First-principles data

Crystal	Symmetry	Case	Functional	Work function [eV]
NbSe2	-	neutral vacancy on the selenium sublattice in a sheet, 36 atoms per supercell	PBEsol	5.1
Nb2AsP	Imm2	(010) surface, 6.8 Å film	LDA	4.8
Ru2P	Fm-3m	(111) surface, 9.5 Å film	vdW-DF	4.4
L12 Ni3Fe(111) slab	Pm-3m	film thickness 4.1 Å	vdW-DF-cx	4.8